Formula  Functional  Remark  BDE at 0 K [eV]
vapor-phase Pt(C₂H₄)(CO)₂ splitting into neutral Pt(C₂H₄)(CO) and CO fragments  B2GP-PLYP-D3(BJ)//ωB97X-D3(BJ)  not checked against measurements  1.41